Calculated properties

- AgCu4 in C2/m: GGA-PBEsol N(E) within ~0.4 eV of E_F 0.283 states/eV per atom
- MnPtGe in P-6m2: MACE-MPA-0 (machine-learned potential) average volume per atom 15.5 Å^3/atom
- SnSi₃C in Cm, #8: r²SCAN length of lattice vector a 6.434 Å, unit-cell parameter b 3.715 Å, lattice constant c 15.68 Å
- Pb4SnSe2Te3 in Imm2: HSE length of lattice vector a 4.477 Å, unit-cell parameter b 6.383 Å, lattice constant c 22.46 Å, ρ 7.700 g/cm^3, mean NN distance 3.113 Å, smallest interatomic separation 3.013 Å
- LaY2Ga6 in P-31m, neutral Ga vacancy, 27-atom cell, from the pure elements: HSE (remark: doubtful: it includes the strain energy of another functional's geometry) energy of formation 2.14 eV
- Pt2Te3 in R-3m: r²SCAN N(E) within ~0.4 eV of E_F 0.306 states/eV per atom
- GaAlS3 in P1: r²SCAN length of lattice vector a 3.623 Å, unit-cell parameter b 6.996 Å, lattice constant c 7.935 Å
- zirconium palladium silicide (ZrPdSi) in P31m, #157: r²SCAN length of lattice vector a 6.641 Å, lattice constant c 3.883 Å
- Ni3AgSn2Sb in Cm: MACE-MPA-0 (machine-learned potential) lowest ω_opt(Γ) (< 0 if imaginary) 68.98 cm⁻¹
- Ba₂GeBi₂ in C2/m, #12, rubidium-for-barium substitution (Rb_{Ba}) (10-fold site), 1 of 12 replaced: HSE calculated energy gap between occupied and unoccupied states 0.000 eV
- gold indium telluride (AuInTe₂) in Pccm, #49, sheet, N = 2 layers: r2SCAN+rVV10 cleavage energy 0.33 J/m^2
- Sc-Ta-Fe compound ScTaFe₄ in F-43m, #216, neutral scandium vacancy (V_{Sc}), 24-atom supercell, referenced to the pure elements: PET-OMat-S (machine-learned potential) energy of formation 3.16 eV